Simulation summary

r²SCAN-D4/SMD//B3LYP-D4 gives the aqueous cleavage of the Zn-O bond of Zn(OH)(H2O)2-OGa(OH)2(H2O) (a cluster model of an oxide of In, Ga, Zn or Sn, such as IGZO or ITO) by oxalic acid (3 additional explicit water molecules, 1 M etchant, pathway in which the metal first binds the incoming group) (remark: this method missed its lab check; the change with temperature is unreliable; the metal has fewer neighbors than in many solids, so may react far more easily than its film; the metal may hold too few waters; ωB97M-V's barriers on metals are below measured ones; forms with a further bridge, which can be much lower, were left out) a log10 of the pseudo-first-order Eyring rate constant per bond in s⁻¹ at 80 °C and 1 mol/L etchant of 8.7. r²SCAN-D4/SMD//B3LYP-D4 predicts that the aqueous cleavage of the Ge-N bond of Ge(OH)3-NHGeH3 (a cluster model of germanium oxynitride) by HF (3 additional explicit water molecules, 1 M etchant, associative mechanism) (remark: this method missed its lab check; the change with temperature is unreliable) has a log10 of the pseudo-first-order Eyring rate constant per bond in s⁻¹ at 80 °C and 1 mol/L etchant of 6.7. LC-ωPBE-D3(BJ)/SMD//B3LYP-D4 gives the aqueous cleavage of the Ga-N bond of Ga(OH)2(H2O)-NHGa(OH)2(H2O) (a cluster model of GaN) by oxalic acid (3 additional explicit water molecules, 1 M etchant, pathway in which the metal first binds the incoming group) (remark: this method missed its lab check; the change with temperature is unreliable; rough, as its top isn't a saddle; the metal has fewer neighbors than in many solids, so may react far more easily than its film; the metal may hold too few waters; ωB97M-V's barriers on metals are below measured ones; forms with a further bridge, which can be much lower, were left out) a log10 of the pseudo-first-order Eyring rate constant per bond in s⁻¹ at 80 °C and 1 mol/L etchant of 3.0. DLPNO-CCSD(T)/CBS//B3LYP-D4 plus ωB97M-V/SMD solvation predicts that wet-chemical Si-H bond oxidation by aqueous PAA (peracetic acid) in a Si(SiH3)3-H cluster representing silicon (etchant conc. 1 M, single-step oxidation, 3 added explicit H₂O) (remark: this method missed its lab check; the change with temperature is unreliable; B3LYP-D4 and ωB97M-V disagree, so the saddle may be misplaced) has a log10 of the pseudo-first-order Eyring rate constant per bond in s⁻¹ at 80 °C and 1 mol/L etchant of -6.8. ωB97M-V/C-PCM//B3LYP-D4 gives the aqueous oxidation of the Ge-Ge bond of GeH2(GeH3)-GeH3 (a cluster model of germanium) by peracetic acid with HF (extra explicit H2O: 3, etchant: 1 M and preassociated, oxidation: single-step) (remark: this method missed its lab check; the change with temperature is unreliable; B3LYP-D4 and ωB97M-V disagree, so the saddle may be misplaced; probably too high, as this functional overestimates saddles with a long O-O bond; ωB97M-V's barriers for Ge and SiGe are far above those from measured etch rates) a log10 of the pseudo-first-order Eyring rate constant per bond in s⁻¹ at 80 °C and 1 mol/L preassociated etchant of -12.8. PBE0-D3(BJ)/SMD//B3LYP-D4 predicts that Si–C bond cleavage in Si(CH2SiH3)2(OH)-CH2SiH3 (SiC or SiCO cluster model) via acid hydrolysis with H3O⁺ in water (1 M etchant, +3 explicit H2O, dissociative route) (remark: this method missed its lab check; the change with temperature is unreliable; probably too high, as the hydronium must stay beside the bond) has a log10 of the pseudo-first-order Eyring rate constant per bond in s⁻¹ at 80 °C and 1 mol/L etchant of -10.8 and a log10 of the pseudo-first-order Eyring rate constant per bond in s⁻¹ at 160 °C and 1 mol/L etchant of -8.2. r²SCAN-D4/SMD//B3LYP-D4 gives HF2⁻-induced splitting of Si(OSiH3)(OH)F-OSiH3 (SiO2 model cluster) at its Si–O bond under aqueous conditions (3 additional explicit water molecules, 1 M etchant, associative mechanism) (remark: this method missed its lab check; the change with temperature is unreliable) a log10 of the pseudo-first-order Eyring rate constant per bond in s⁻¹ at 80 °C and 1 mol/L etchant of 5.8. r²SCAN-D4/SMD//B3LYP-D4 gives the aqueous cleavage of the Si-N bond of Si(OH)2-NH in the ring Si(OH)2NH(SiH2NH)3 (a cluster model of silicon nitride) by HF with H3O⁺ (associative reaction path, 1 M etchant as a preformed complex, 3 added explicit waters) (remark: this method missed its lab check; the change with temperature is unreliable; ωB97M-V's Si-N barriers are far below those from measured etch rates) a log10 of the pseudo-first-order Eyring rate constant per bond in s⁻¹ at 80 °C and 1 mol/L preassociated etchant of 7.3. PBE0-D3(BJ)/SMD//B3LYP-D4 gives Si nitride Si-N bond cleavage by OH⁻ (Si(NHSiH3)(OH)2-NHSiH3 cluster, aqueous phase) (3 additional explicit water molecules, 1 M etchant, associative mechanism) (remark: this method missed its lab check; the change with temperature is unreliable; ωB97M-V's Si-N barriers are far below those from measured etch rates) a log10 of the pseudo-first-order Eyring rate constant per bond in s⁻¹ at 80 °C and 1 mol/L etchant of 2.1. ωB97M-V/C-PCM//B3LYP-D4 predicts that Si-N bond scission by aqueous H3PO4 in Si(NH2)(OH)2-NH2 (a model cluster for Si3N4) (3 additional explicit water molecules, 1 M etchant, associative mechanism) (remark: this method missed its lab check; the change with temperature is unreliable; ωB97M-V's Si-N barriers are far below those from measured etch rates) has a log10 of the pseudo-first-order Eyring rate constant per bond in s⁻¹ at 80 °C and 1 mol/L etchant of 8.6 and a log10 of the pseudo-first-order Eyring rate constant per bond in s⁻¹ at 160 °C and 1 mol/L etchant of 9.1. DLPNO-CCSD(T)/CBS//B3LYP-D4 plus ωB97M-V/SMD solvation predicts that the aqueous-phase hydrolysis of the Si-O linkage by H3O⁺ in the Si(OSiH3)F2-OSiH3 cluster representing SiO2 (3 additional explicit water molecules, 1 M etchant, associative mechanism) (remark: this method missed its lab check; the change with temperature is unreliable; probably too high, as the hydronium must stay beside the bond) has a log10 of the pseudo-first-order Eyring rate constant per bond in s⁻¹ at 80 °C and 1 mol/L etchant of -2.4 and a log10 of the pseudo-first-order Eyring rate constant per bond in s⁻¹ at 160 °C and 1 mol/L etchant of -1.6. PBE0-D3(BJ)/SMD//B3LYP-D4 predicts that the aqueous-phase hydrolysis of the Si-O linkage by H3O⁺ in the SiF3-OSi(OSiH3)3 cluster representing SiO2 (3 additional explicit water molecules, 1 M etchant, associative mechanism) (remark: this method missed its lab check; the change with temperature is unreliable; probably too high, as the hydronium must stay beside the bond) has a log10 of the pseudo-first-order Eyring rate constant per bond in s⁻¹ at 80 °C and 1 mol/L etchant of 0.9 and a log10 of the pseudo-first-order Eyring rate constant per bond in s⁻¹ at 160 °C and 1 mol/L etchant of 0.9.